First-principles data

KGeNO (Pca21), (100) surface, 5.7 Å film by HISS+SOC => electron affinity 1.29 eV
BaGaAl(11$\bar{2}$0) slab (P$\bar{6}$m2, No. 187), 4.4 Å thick film by vdW-DF-C09 => electron affinity 2.39 eV
PbCd$_{3}$S$_{4}$(010) slab (Cm, No. 8), 8.4 Å thick film by LDA => electron affinity 3.99 eV
BaHfS$_{3}$(001) slab (Pnma, No. 62), 10.4 Å thick film by r²SCAN (remark: doubtful: the cells may differ in a second way, such as a distortion that only some of them made, so their differences needn't come from the stated change) => electron affinity 4.60 eV
YZnPS (R$\bar{3}$m, No. 166), freestanding sheet, 1L nanosheet by HISS => electron affinity 4.91 eV
InCu$_{3}$O$_{2}$(110) slab (Cmce, No. 64), 6.9 Å thick film by r²SCAN => electron affinity 4.08 eV
Bi$_{2}$S$_{2}$Se(100) slab (Immm, No. 71), 12.2 Å thick film by GGA-PBEsol => electron affinity 4.02 eV
Li$_{2}$RaSiS$_{4}$(100) slab (I$\bar{4}$2m, No. 121), 16.5 Å thick film by GGA-PBEsol => electron affinity 3.34 eV
Li$_{2}$PbGeS$_{3}$Se(010) slab (Cm, No. 8), 9.2 Å thick film by EV93 => electron affinity 2.49 eV
ordered Sn$_{0.4}$Ge$_{0.6}$S$_{0.4}$Se$_{0.6}$(010) slab (Cm, No. 8), 7.9 Å thick film by WC => electron affinity 3.86 eV
AgP$_{3}$O$_{8}$(110) slab (C2/m, No. 12), 12.3 Å thick film by GGA-PBEsol => electron affinity 4.03 eV
LaAlO$_{3}$(010) slab (C2/c, No. 15), 9.8 Å thick film by GGA-PBEsol => electron affinity 2.44 eV
CuTeSeCl (P21/c), sheet, 1 layer by HSE06+D3 => electron affinity 3.84 eV
ordered Si$_{0.5}$Ge$_{0.5}$(010) slab (Pnnm, No. 58), 11.8 Å film with H-terminated surfaces by rMS-RPBEl => electron affinity 3.22 eV
KF (Pm-3m), (110) surface, 11.2 Å film by GGA-PBEsol => electron affinity 0.69 eV
GeAs$_{2}$ (Pbam, No. 55), freestanding sheet, 1L nanosheet by PBEsol+D3(BJ) => electron affinity 4.02 eV
CdSnAsSb(11$\bar{2}$0) slab (R3m, No. 160), 8.9 Å thick film by HSE06 => electron affinity 4.27 eV
NaAlSe$_{2}$(110) slab (I$\bar{4}$2d, No. 122), 7.0 Å thick film by revTPSS => electron affinity 2.58 eV
LaCu2F6 (C2/m), (010) surface, 6.1 Å film by HISS => electron affinity 5.15 eV
GaAlNP(110) slab (Pmc2$_{1}$, No. 26), 15.2 Å thick film by r2SCAN+D3(BJ)-ATM => electron affinity 4.01 eV
Bi2Sb2S3Te3 (P2/m), sheet, 3 layers by HSE06+D3 => electron affinity 4.80 eV
Ag$_{2}$CdGeSeTe$_{3}$(010) slab (Cm, No. 8), 13.3 Å thick film by GGA-PBEsol => electron affinity 4.61 eV
K$_{2}$MgGeS$_{4}$(100) slab (C2, No. 5), 3.5 Å thick film by rMS-RPBEl => electron affinity 2.72 eV
FrNbF$_{6}$(11$\bar{2}$0) slab (R$\bar{3}$, No. 148), 12.2 Å thick film by GGA-PBEsol => electron affinity 3.90 eV
CdO (P63/mmc), (0001) surface, 9.5 Å film by r2SCAN+rVV10 => electron affinity 4.79 eV
BaPdCl4 (Pbcn), (010) surface, 6.2 Å film by r²SCAN => electron affinity 4.29 eV
Mn$_{2}$AlO$_{6}$(10$\bar{1}$0) slab (P$\bar{3}$1m, No. 162), 16.3 Å thick film by HSE06 (remark: doubtful) => electron affinity 6.59 eV
PdF$_{4}$, thin film exposing the (100) face, slab thickness of about 12 Å by vdW-DF3-opt2 => electron affinity 8.86 eV
Ga$_{2}$SSe$_{2}$(010) slab (Cm, No. 8), 11.3 Å thick film by GGA-PBEsol => electron affinity 4.25 eV
InAl$_{2}$P$_{2}$As, thin film exposing the (100) face, ≈8-Å-thick layer with the outermost As substituted by Sb, indices in the ordered crystal's lattice basis by TM => electron affinity 4.21 eV
Ca$_{2}$Ni$_{3}$O$_{8}$(110) slab (C2/m, No. 12), 10.0 Å thick film by HSEsol => electron affinity 4.55 eV
CaMgF$_{4}$(110) slab (C2/c, No. 15), 9.6 Å thick film by r2SCAN+D4 => electron affinity 0.61 eV